{"compound": "rutile tin(IV) oxide", "space_group": "P42/mnm, No. 136", "system": "missing oxygen atom neighboring an aluminum atom occupying a tin lattice site, charge +2, spin 1/2, about Cs symmetry, nucleus: Sn with 6 O at 2.02 to 2.26 Å, 2.26 Å from the atom with the most spin", "method": "hybrid DFT (HSE06)", "remark": "the isotropic part lacks core polarization", "A(¹¹⁹Sn) principal value (smallest in magnitude) [MHz]": 69.5, "intermediate-magnitude principal value of the ¹¹⁹Sn hyperfine tensor [MHz]": 71.4, "A(¹¹⁹Sn) principal value (largest in magnitude) [MHz]": 83.5}
{"compound": "diamond cubic Si", "space_group": "Fd-3m", "system": "N on Si's site next to Sn on Si's site, charge 0, spin 1/2, about C3v symmetry, nucleus: Sn with 3 Si at 2.54 Å and 1 N at 2.84 Å, part of the defect and with the most spin", "method": "hybrid DFT (HSE06)", "remark": "the isotropic part lacks core polarization", "A(¹¹⁹Sn) principal value (smallest in magnitude) [MHz]": -2035, "intermediate-magnitude principal value of the ¹¹⁹Sn hyperfine tensor [MHz]": -2035, "A(¹¹⁹Sn) principal value (largest in magnitude) [MHz]": -2954}
{"compound": "wurtzite ZnO", "space_group": "P63mc", "system": "Sn on Zn's site next to a vacancy of Zn, charge +1, spin 1/2, about C1 symmetry, nucleus: Sn with 5 O at 1.92 to 2.28 Å, part of the defect, 4.41 Å from the atom with the most spin", "method": "hybrid DFT (HSE06)", "remark": "the isotropic part lacks core polarization", "A(¹¹⁹Sn) principal value (smallest in magnitude) [MHz]": 3.89, "intermediate-magnitude principal value of the ¹¹⁹Sn hyperfine tensor [MHz]": 4.68, "A(¹¹⁹Sn) principal value (largest in magnitude) [MHz]": 4.93}
{"compound": "indium gallium zinc oxide", "space_group": "P2/m, No. 10", "system": "missing zinc atom neighboring a tin atom occupying a gallium lattice site, Ga and Zn ordered in rows, charge 0, spin 1/2, about C1 symmetry, nucleus: Sn with 5 O at 1.95 to 2.05 Å, part of the defect, 4.84 Å from the atom with the most spin", "method": "hybrid DFT (HSE06)", "remark": "this charge is never the stable one; the isotropic part lacks core polarization", "A(¹¹⁹Sn) principal value (smallest in magnitude) [MHz]": 4.51, "intermediate-magnitude principal value of the ¹¹⁹Sn hyperfine tensor [MHz]": 5.33, "A(¹¹⁹Sn) principal value (largest in magnitude) [MHz]": 5.42}